{"compound": "KAg2TlSe2", "space_group": "P-3m1", "method": "DFT-r2SCAN", "elastic constant C13 [GPa]": 19.13, "elastic constant C33 [GPa]": 33.84, "elastic constant C44 [GPa]": 14.76, "Poisson's ratio (Hill)": 0.294, "isotropic aggregate VP [km/s]": 2.982, "transverse wave speed cT in a polycrystalline solid [km/s]": 1.612}
{"compound": "CaRh3Sn2", "space_group": "P6/mmm", "system": "same cell size and shape as CaRh3Ge2", "method": "PBEsol+DMFT", "maximum long-time d-shell magnetic moment in the paramagnetic phase [Bohr magnetons]": 0.000, "highest instantaneous on-site magnetic moment of the d electrons [Bohr magnetons]": 1.064, "quasiparticle mass enhancement": 1.067}